SiBCN (amorphous, 8 at% H, model formula Si28B24N54C8H10), reaction Si-N + NH3 → Si-NH2 + H-N of one molecule with one Si-N bond, at one 1.67 Å bond picked as typical, with the attacked Si bonded to 3 N and 1 C, and the leaving N to 3 Si at angles of 124° and 140° to the bond / transition-state theory on r²SCAN+rVV10 (remark: not checked against measurements; the glass is a bond-switching model; other bonds change too; the attacked bond doesn't fully break; no tunnelling or back reaction) / log10 of the frequency factor in s⁻¹ at 25 °C, zero-point term included 15.4 / log10 of the frequency factor in s⁻¹ at 400 °C, zero-point term included 14.3 / log10 of the frequency factor in s⁻¹ at 900 °C, zero-point term included 14.0
W(CH3)Cl5* + H* -> WCl5* + CH4* on W (110) / rev-vdW-DF2 (remark: this method puts whole depositions too far uphill) / reaction energy E_rxn, non-interacting separate adsorbates -2.44 eV
wurtzite AlN containing 8.33 at.% lanthanum relative to total cations, (0001) film at +1% biaxial strain, one quasi-random Al44La4N48 cell / DFT (LDA) (remark: not checked against measurements) / unit-cell edge length a 3.193 Å / cell length c 5.002 Å
reaction Ru(dmbd)(CO)3(g) + 6 Al(CH3)3(g) → RuAl6(s) + dmbd(g) + 3 CO(g) + 18 CH3(g), dmbd: 2,3-dimethylbutadiene / ωB97M-V with measured sublimation enthalpies and rev-vdW-DF2's formation energy of the solid (remark: this method missed its lab check) / enthalpy change of the reaction at 298 K 31.05 eV
InGaZnO4 in the amorphous state, In atom (bonded to 6 O at 2.12 to 2.52 Å), defect-free, quenched sample 6 / LAK on r²SCAN geometries (remark: such values missed their lab check, which had only other elements; a learned potential made the glass) / ¹¹⁵In quadrupole coupling C_Q (eQV_zz/h) -180 MHz
cubic rhodium in Fm-3m, No. 225, C bound to a monovacancy, C next to 5 Rh / DFT (r2SCAN) / q_Bader(C) -0.50 e / V_Bader(C) 8.0 Å3
an extra Co atom in hydrogenated amorphous silicon nitride (SiN:H) with 20% H, Fermi level at mid-gap / DD-PBE0 on r²SCAN geometries (remark: not checked against measurements; the glass is a bond-switching model; no lower charge was tried) / preferred charge state 1 e
gaseous Hf(CH2SiMe3)Cl3, name: trichloro(trimethylsilylmethyl)hafnium / PBE0-D3(BJ)//ωB97X-D3(BJ) (remark: not checked against measurements) / vertical ionisation energy (VIE) 9.53 eV / adiabatic ionization potential with rearrangement of the cation 8.83 eV / EA (vertical) 0.23 eV / EA_adiab 0.79 eV / anion vertical detachment energy 1.90 eV
Σ31 (7-32)[11-2] symmetric tilt grain boundary in bcc Ta / DFT (PBEsol) (remark: not checked against measurements) / work of separation 4.62 J/m2
zinc-blende gallium arsenide, Ag_Ga defect, charge -2, no free-carrier scattering, 1e20 defects/cm³, 300 K, relaxation-time approximation / PBEsol (partly with r²SCAN force constants) + T-matrix and Boltzmann transport (remark: the same calculation in r2SCAN missed its lab check on dopants that give free carriers; the defect's scattering is probably a little low) / vibrational frequency below which modes carry 50% of the phonon heat flux 1.3 THz / MFP at the 50% point of the phonon thermal conductivity accumulation function 140 nm
hexagonal Li2Ni12P7 in P-6, No. 174, r2SCAN structure / DFT (PBEsol) / average Fermi velocity 2.71 ×10⁵ m/s
dicobalt hexacarbonyl tert-butylacetylene adsorbed on bare cubic TaN(100), distorted, coverage 0.65 per nm², intact / vdW-DF2 (remark: the same calculation in r2SCAN+rVV10 missed its lab check; partly dissociated, with a bond stretched by over 18%; the thin slab distorts; the surface is metastable, as it has a lower form) / E_slab+ads − E_slab − E_ads,free -3.22 eV
CuAu-ordered Ga0.5Al0.5As in P-4m2, No. 115, Mo_i defect, an ordered alloy / hybrid DFT (HSE06) (remark: a lower state may be missing; this method missed its lab check on levels) / zero-phonon line energy E_ZPL for capture of an electron by the defect with charge +1 0.94 eV / reorganisation energy λ for electron capture by a centre of charge +1 0.15 eV / mean phonon energy of the q → q − 1 electron-capture transition with q = +1 29 meV / lower bound on the Huang–Rhys factor S for electron capture in charge state +1 5.3 / configuration-coordinate crossing-point barrier for electron capture by the +1 charge state 1.01 eV / photoluminescence peak energy for radiative recombination of a conduction-band electron with the defect in charge state +1 0.78 eV
non-crystalline In–Ga–Zn oxide with [In]:[Ga]:[Zn] = 2:1:2, In atom (neighbours O at 2.07, 2.08, 2.14, 2.17 and 2.23 Å; nearest metal In at 3.26 Å), defect-free, quenched sample 2 / HSE06 ΔSCF on r²SCAN geometries (remark: not checked against measurements; a learned potential made the glass) / In 3d chemical shift in binding energy, referenced to the average of all In sites in the defect-free film 0.01 eV
extra hydrogen atom in an interstitial position near the boundary between HfO2/SiO2 and the (001) face of Si0.75Ge0.25 strained to match silicon, 1.0 Å into the Si0.75Ge0.25 from interface 1, the upper (001) face of Si0.75Ge0.25 against SiO2, bonded to 2 Si at charge +1, bonded to 1 Si at charge -1, Fermi level at the VBM of Si0.75Ge0.25, against H2 molecules / DFT (r2SCAN) (remark: one site in one model; not checked against measurements) / defect formation energy in charge state +1 0.94 eV
In2O3 in the amorphous state, In atom (bonded to 5 O; to 6 O without the defect; 2.17 Å from the defect) at an O vacancy (charge 0; the missing O was bonded to 4 In; nearest metals In at 1.8 Å, In at 2.2 Å, In at 2.9 Å, In at 3.0 Å and In at 3.1 Å) / LAK on r²SCAN geometries (remark: such values missed their lab check, which had only other elements; a learned potential made the glass; it may ionize in a larger cell; includes a lasting rearrangement of the glass; the sign means little, as η is near 1) / ¹¹⁵In quadrupole coupling C_Q (eQV_zz/h) -253 MHz
CoCl(H2O)5²⁺ (aq), octahedral, singlet / B3LYP-D4/C-PCM with no outer waters / bond length r(O-H) at the H bearing the most positive charge 0.976 Å / ZPVE 345.0 kJ/mol / CN(Co) 6
O-adsorbed hcp Ru(10-10) surface with one O adatom per surface cell, cut with its top layer 0.78 Å above the next, 92 Å² surface cell / PBEsol + Boltzmann transport (remark: the same calculation in r2SCAN missed its lab check) / drift-momentum loss fraction 1 − p on electron scattering (specular = 0) 0.655 / dρ/d(1/t) per surface in the thick-film limit, averaged over transport directions 4.44 μΩ cm nm / (ρ_film − ρ0)·t/2 for a thick film with two identical surfaces, j ∥ [1-210] 5.50 μΩ cm nm / (ρ_film − ρ0)·t/2 for a thick film with two identical surfaces, j ∥ [0001] 3.38 μΩ cm nm / non-specular (diffuse) scattering cross section per defect 19.4 Å² / added resistivity × thickness versus the clean surface, scaled to one defect per nm² 1.32 μΩ cm nm
La/Al co-substituted Sr3Ti2O7 (Ruddlesden-Popper phase, 2 La replacing Sr and 2 Al replacing Ti in 2 f.u.), lowest arrangement found, stress-free, space group P21/m, the ideal Ruddlesden-Popper cell's axes a ≤ b / DFT (PBEsol) (remark: the same calculation in r2SCAN+rVV10 missed its lab check; its symmetry isn't settled) / soft-mode frequency along the a axis 152 1/cm / soft-mode frequency along the b axis 152 1/cm / c-axis soft-mode frequency 197 1/cm / soft-mode fraction of the ionic dielectric constant along a 0.28 / soft-mode share of the b-axis lattice permittivity 0.28 / relative contribution of the soft mode to the lattice dielectric constant along c 0.48
B interstitial solute at the Sigma 3 (111) symmetric tilt grain boundary with [1-10] tilt axis in CsCl-type NiAl, most stable interstitial site, one solute atom per 0.57 nm² / DFT (r2SCAN) (remark: not checked against measurements) / segregation energy referenced to an interstitial site in bulk NiAl (negative values favor segregation) -1.51 eV
Zn and Si co-doped wurtzite AlN (8.33% and 8.33% of cation sites, respectively), (0001) film at +2% biaxial strain, one quasi-random Al40Zn4Si4N48 cell / r²SCAN+rVV10 (remark: the same calculation in HSE06 missed its lab check) / calculated Eg (counting any defect levels) 3.5 eV
β-gallium oxide, H_i–Si_Ga, charge 0, at a 4-fold site of Ga, C1 symmetry, local vibrational mode: the 3rd highest of 5, a bend or wag of H across its bonds to Si and Ga / DFT (r2SCAN) / fractional contribution of the defect's hydrogen atom to the kinetic energy of the mode 0.93 / fraction of the mode's kinetic energy on one O atom 1.70 Å from the defect Si atom 0.03 / fraction of the mode's kinetic energy on one O atom 1.73 Å from the defect Si atom 0.02
gaseous IrO2, name: iridium dioxide / binary-encounter-Bethe (BEB) theory on Hartree-Fock orbitals with an ωB97M-V threshold (remark: not checked against measurements; its ionization threshold is unsure; Hartree-Fock's electronic state may differ from DFT's) / electron-impact ionization rate constant (Maxwellian EEDF, Te = 2 eV) 6.5e-17 m³/s / electron-impact ionization rate constant (Maxwellian EEDF, Te = 3 eV) 7.3e-16 m³/s / electron-impact ionization rate constant (Maxwellian EEDF, Te = 5 eV) 6.2e-15 m³/s / electron-impact ionization rate constant (Maxwellian EEDF, Te = 10 eV) 3.9e-14 m³/s
the reaction SiH* → H* + Si* on Mo/Si-terminated tetragonal MoSi2(110) / RPBE//rev-vdW-DF2 (remark: not checked against measurements) / reaction energy E_rxn, non-interacting separate adsorbates 0.06 eV
gas-phase dissociative ionization e⁻ + MoMe → Mo⁺ + CH3 + 2 e⁻ / ωB97M-V//ωB97X-D3(BJ) (remark: not checked against measurements) / thermochemical threshold Eth(0 K) 8.99 eV
gaseous Ge(SiH3)4, name: tetrakis(silyl)germane / r²SCAN-D4//ωB97X-D3(BJ) (remark: this method's mean absolute error is over its lab check's limit) / vertical ionisation energy (VIE) 9.27 eV
wurtzite BeO containing 25 at.% magnesium relative to total cations, stress-free, one quasi-random Be36Mg12O48 cell / DFT (LDA) (remark: not checked against measurements) / longitudinal wave velocity along the c axis at constant electric displacement 10.49 km/s
GaAs (F-43m) with C on 6.25% of the As sites (1.4×10²¹ cm⁻³), periodic array of neutral dopants, at the undoped r2SCAN lattice, no spin-orbit coupling / DFT (r2SCAN) (remark: not checked against measurements) / valence band maximum relative to the Fermi level 0.319 eV / depth of the Fermi level below the CBM 1.011 eV
reaction Mo(Cp)* → Mo(cyclo[CCHCHCHCH])* + H* on Si-terminated Mo3Si(110) / harmonic transition-state theory on rev-vdW-DF2 (remark: this method missed its lab check on barriers) / log₁₀ of the forward rate constant kf (s⁻¹) at 200 °C -3.8 / log₁₀ of the forward rate constant kf (s⁻¹) at 300 °C -1.0 / log₁₀ of the forward rate constant kf (s⁻¹) at 400 °C 0.9 / log10(k_rev/s⁻¹) at 300 °C, per site at unit coverages 4.2
C_B next to an adsorbed H atom in freestanding single-layer h-BN / hybrid DFT (HSE06) (remark: a lower bound, as the guest's own compounds aren't counted; not checked against measurements) / E_form (neutral), B-rich, C from graphite and H from H2(g) 3.12 eV / E_form (neutral), N-rich, C from graphite and H from H2(g) 0.45 eV
amorphous indium zinc oxide with an atomic In:Zn ratio of 1:3, O atom (bonded to 2 In and 2 Zn; 2.71 Å from the defect) at an O vacancy (charge 0; the missing O was bonded to 2 In and 2 Zn; nearest metals Zn at 1.6 Å, In at 2.0 Å, Zn at 2.2 Å, In at 2.6 Å and Zn at 2.7 Å) / DFT (r2SCAN) (remark: not checked against measurements; a learned potential made the glass; it may ionize in a larger cell; with the core hole its sign may differ) / O 1s XPS binding energy shift (initial-state approximation) referenced to the mean of all O sites in the defect-free film 0.21 eV / initial-state O 1s core-level shift (CLS) from the same atom's binding energy in the pristine structure 0.13 eV
polar orthorhombic (Pca2_1) HfO2, Gd on 12.5% of cation sites, Si on 6.25% of cation sites, compensating O vacancies on 3.12% of O sites, stress-free, one quasi-random Hf26Gd4Si2O62 cell / r²SCAN+rVV10 (remark: the polar phase is strongly distorted) / mean Born dynamical charge of Gd 4.01 e / mean Born dynamical charge of Hf 5.13 e / mean Born dynamical charge of Si 3.68 e / mean Born dynamical charge of O -2.53 e